Computed values

Calculations on a Ga atom (bonded to 5 O; to 4 O without the defect; 3.72 Å from the defect) at interstitial H (charge -1; as H on metal; nearest metals Zn at 1.6 Å, Ga at 2.2 Å, Ga at 2.4 Å, Ga at 2.9 Å and Ga at 3.0 Å) in a-Ga-Zn-O (cation ratio Ga:Zn = 1:1) with LAK on r2SCAN geometries (remark: such values missed their lab check; a learned potential made the glass; usually not the lowest form at this charge) yield a ⁷¹Ga quadrupole coupling constant (C_Q) of -10.9 MHz.
With PBEsol, we obtain for the band of the bend of OH bonded to two Hf (the higher in wavenumber of 2 such; 2 modes per cell) at the reacting site before the step O-H* + HfBr4 → O-HfBr3* + HBr on HfO2(-111) (monoclinic, hydroxylated, terminal OH 2.3/nm², bridging OH 2.3/nm²) (lateral cell size 1.3 nm²) (remark: not checked against measurements) a surface-normal component of the infrared intensity per cell of 0.7 km/mol.